DFT results

CdCu₁₆O₂₄Sr₇ [P2/m, monoclinic] by r²SCAN+U -> volume per atom 13.0 Å³/atom